Calculated properties

PBEsol predicts that stannite Cu₂HgSnSe₄ in I4̄2m (+1% uniaxial strain parallel to [110]) (remark: without LO-TO splitting) has a highest zone-center phonon of 223 cm-1. PBEsol predicts that MgZrAu₂ in P6₃/mmc has a volume of 18.9 Å³/atom.